First-principles data

We ran r2SCAN+rVV10 on BCl3 adsorbed on α-cristobalite SiO2(101) with 4.9 Si-CH3 per nm² (coverage 0.61 per nm², intact) and found that its net Bader charge on the adsorbate is 0.00 e and its vacuum level shift on adsorption is 0.04 eV.

When CH2C adsorbed on Si-terminated hexagonal MoSi2(10-11) is calculated with rev-vdW-DF2, the net Bader charge on the adsorbate is -1.51 e, the work function change on adsorption (one adsorbate per 1.07 nm²) is -0.27 eV and the highest harmonic wavenumber of the adsorbate is 3083 cm-1.

We ran rev-vdW-DF2 on SiH2F adsorbed on Si-terminated MnP-type RhSi(011) (axes b < a < c) (remark: some starts fell apart, so it may be short-lived) and found that its net Bader charge on the adsorbate is 0.22 e, its work function change on adsorption (one adsorbate per 1.58 nm²) is 0.08 eV and its highest harmonic wavenumber of the adsorbate is 2063 cm-1.

We ran rev-vdW-DF2 on Ir(CH2CHCH2)(CO)2(ads) on IrAl(110) with Al/Ir termination and found that its net Bader charge on the adsorbate is -0.67 e, its work function change on adsorption (one adsorbate per 1.02 nm²) is -0.47 eV and its highest harmonic wavenumber of the adsorbate is 3115 cm-1.

When Ti(CH3NCH2)(N(CH3)2) adsorption on Al-terminated Al3Ti(110) is calculated with rev-vdW-DF2 (remark: the program warned about an electronic state), the net Bader charge on the adsorbate is -1.06 e, the work function change on adsorption (one adsorbate per 1.4 nm²) is -0.81 eV and the highest harmonic wavenumber of the adsorbate is 2985 cm-1.

We ran r2SCAN+rVV10 on SOCl2 adsorbed at the bare (101) facet of anatase-phase TiO2 (coverage 0.86 per nm², intact) and found that its net Bader charge on the adsorbate is -0.01 e and its vacuum level shift on adsorption is -0.18 eV.

We ran rev-vdW-DF2 on MoCl adsorbed on Mo(111) and found that its net Bader charge on the adsorbate is -0.46 e, its work function change on adsorption (one adsorbate per 1.2 nm²) is 0.22 eV and its highest harmonic wavenumber of the adsorbate is 291 cm-1.

When Co(CH2CHCH2)(CO)2/Co(0001) is calculated with rev-vdW-DF2, the net Bader charge on the adsorbate is -1.02 e, the work function change on adsorption (one adsorbate per 0.85 nm²) is -0.29 eV and the highest harmonic wavenumber of the adsorbate is 3084 cm-1.

When NH3 adsorbed on GaN(0001), with NH2 on three in four of the top Ga atoms and NH3 on the rest (coverage 0.95 per nm², intact) is calculated with r2SCAN+rVV10 (remark: the slab has an unscreened polarization field), the net Bader charge on the adsorbate is 0.03 e and the vacuum level shift on adsorption is -0.59 eV.

When Zr(NMe2)4 adsorbed on fluorinated monoclinic HfO2(-111), with 18.3 F per nm² (coverage 0.76 per nm², intact) is calculated with r2SCAN+rVV10 (remark: the surface is metastable, as it has a lower form; a bond of the surface opens), the net Bader charge on the adsorbate is 0.47 e and the vacuum level shift on adsorption is -2.09 eV.

When Ir(cyclo[C(CHCH3)CHCHCHCH])(CO)2 on Ir(111) is calculated with rev-vdW-DF2, the net Bader charge on the adsorbate is -0.23 e, the work function change on adsorption (one adsorbate per 1.61 nm²) is -0.62 eV and the highest harmonic wavenumber of the adsorbate is 3070 cm-1.

We ran r2SCAN+rVV10 on SiMe3(OMe) adsorbed on bare CoSi2(111), ending in a Si-Co-Si trilayer (coverage 0.91 per nm², intact) and found that its net Bader charge on the adsorbate is -0.08 e and its work function change on adsorption is -1.47 eV.

We ran rev-vdW-DF2 on atomic H adsorbed on Al-terminated θ-CuAl2(001) precovered with 10.9 O per nm² (1.46 nm² cell) (remark: the surface itself rearranges; the layer has a lower arrangement that the search missed; may include a further rebuilding of the surface) and found that its net Bader charge on the adsorbate is -0.52 e, its work function change on adsorption is -0.10 eV and its highest harmonic wavenumber of the adsorbate is 1660 cm-1.

When cyclo[C(C(C)(CH2))CHCHC(CO)CHCH]/Ru(10-11) adsorption system is calculated with rev-vdW-DF2, the net Bader charge on the adsorbate is -1.69 e, the work function change on adsorption (one adsorbate per 1.59 nm²) is -0.60 eV and the highest harmonic wavenumber of the adsorbate is 3075 cm-1.

When cyclo[CCHCHCHCHCH] adsorbed on N/Ti-terminated TiN(100) is calculated with rev-vdW-DF2, the net Bader charge on the adsorbate is -0.59 e, the work function change on adsorption (one adsorbate per 1.07 nm²) is 0.57 eV and the highest harmonic wavenumber of the adsorbate is 3090 cm-1.

When OH adsorbed on bare hexagonal La2O3(0001) (coverage 0.83 per nm², intact) is calculated with r2SCAN+rVV10, the net Bader charge on the adsorbate is -0.75 e, the vacuum level shift on adsorption is 0.02 eV and the magnitude of the adsorbate's Hirshfeld spin moment is 0.01 μB.

We ran rev-vdW-DF2 on Mo(N(CH3)2) adsorbed on Si-terminated Mo3Si(110) and found that its net Bader charge on the adsorbate is -0.30 e, its work function change on adsorption (one adsorbate per 1.35 nm²) is -0.65 eV and its highest harmonic wavenumber of the adsorbate is 3007 cm-1.

When CH3CHCHC adsorbed on the Si-terminated TiSi(210) surface (b < c < a) is calculated with rev-vdW-DF2, the net Bader charge on the adsorbate is -1.43 e, the work function change on adsorption (one adsorbate per 0.97 nm²) is -0.28 eV and the highest harmonic wavenumber of the adsorbate is 3013 cm-1.

We ran rev-vdW-DF2 on atomic H on CH2CHCH2-precovered Rh(111) (3.0 CH2CHCH2/nm²) (1.01 nm² cell) and found that its net Bader charge on the adsorbate is -0.18 e, its work function change on adsorption is 0.01 eV and its highest harmonic wavenumber of the adsorbate is 1087 cm-1.

When Ti(C2H5)(CH3)Cl2 on Al-terminated γ-TiAl(110) is calculated with rev-vdW-DF2, the net Bader charge on the adsorbate is -1.75 e, the work function change on adsorption (one adsorbate per 1.37 nm²) is -0.03 eV and the highest harmonic wavenumber of the adsorbate is 3011 cm-1.

When Zr(NEtMe)4 adsorbed on fluorinated wurtzite ZnO(10-10), with 11.9 F per nm² (coverage 0.50 per nm², intact) is calculated with r2SCAN+rVV10 (remark: the surface is metastable, as it has a lower form; a bond of the surface opens), the net Bader charge on the adsorbate is 0.45 e and the vacuum level shift on adsorption is -1.59 eV.

We ran rev-vdW-DF2 on Cp adsorbed on Ni(111) and found that its net Bader charge on the adsorbate is -0.29 e, its work function change on adsorption (one adsorbate per 0.85 nm²) is -1.01 eV and its highest harmonic wavenumber of the adsorbate is 3091 cm-1.

When Si(CH3)2(N(CH3)2) on W(110) is calculated with rev-vdW-DF2, the net Bader charge on the adsorbate is -0.29 e, the work function change on adsorption (one adsorbate per 1.14 nm²) is -1.05 eV and the highest harmonic wavenumber of the adsorbate is 3039 cm-1.

When pyridine adsorbed on bare Cu(111) (coverage 1.14 per nm², intact) is calculated with r2SCAN+rVV10, the net Bader charge on the adsorbate is 0.04 e and the work function change on adsorption is -1.68 eV.

When hexafluoroacetylacetone (enol) adsorbed on bare Ge(100), with buckled dimers (p(2×2)) (coverage 0.78 per nm², intact) is calculated with r2SCAN+rVV10, the net Bader charge on the adsorbate is -1.08 e and the vacuum level shift on adsorption is 0.38 eV.

We ran r2SCAN+rVV10 on NH2 adsorbed on fluorinated bixbyite Y2O3(111), with 3.1 bridging F per nm² (coverage 0.52 per nm², intact) and found that its net Bader charge on the adsorbate is -0.11 e, its vacuum level shift on adsorption is -0.19 eV and its magnitude of the adsorbate's Hirshfeld spin moment is 0.77 μB.

When CH4 adsorbate on Si(111) with a complete Si–Cl termination layer (coverage 0.87 per nm², intact) is calculated with r2SCAN+rVV10, the net Bader charge on the adsorbate is 0.00 e and the vacuum level shift on adsorption is 0.00 eV.

When Ta(NH)F5 adsorbed on N-terminated ε-TaN(10-11) is calculated with rev-vdW-DF2 (remark: some starts fell apart, so it may be short-lived), the net Bader charge on the adsorbate is -1.79 e, the work function change on adsorption (one adsorbate per 1.12 nm²) is 0.64 eV and the highest harmonic wavenumber of the adsorbate is 3317 cm-1.

We ran rev-vdW-DF2 on SiClN(C(CH3)(NCH3))(CH3) adsorbed at the δ-Ni2Si(100) facet terminated by nickel atoms (cell edges ordered b < a < c) and found that its net Bader charge on the adsorbate is 0.25 e, its work function change on adsorption (one adsorbate per 1.05 nm²) is -1.05 eV and its highest harmonic wavenumber of the adsorbate is 3061 cm-1.

We ran rev-vdW-DF2 on Ni(CH3C(O)CHC(CH2)O)(acac) adsorbed on Si-terminated NiSi2(111) (acac: acetylacetonate) (remark: some starts fell apart, so it may be short-lived) and found that its net Bader charge on the adsorbate is -2.11 e, its work function change on adsorption (one adsorbate per 1.54 nm²) is -0.77 eV and its highest harmonic wavenumber of the adsorbate is 3102 cm-1.

When SiCl4 adsorbed on amorphous Ta2O5 with 4.7 OH per nm² (coverage 0.79 per nm², intact) is calculated with r2SCAN+rVV10 (remark: one small patch, and a learned potential made the glass; the surface is metastable, as it has a lower form; at best metastable, as a reacted form is lower in r2SCAN+rVV10), the net Bader charge on the adsorbate is 0.00 e and the vacuum level shift on adsorption is 0.10 eV.

When hydroxylated α-Al2O3(0001) (15.3 bridging OH per nm²) with adsorbed SbH3 (coverage 0.73 per nm², intact) is calculated with r2SCAN+rVV10, the net Bader charge on the adsorbate is 0.01 e and the vacuum level shift on adsorption is 0.22 eV.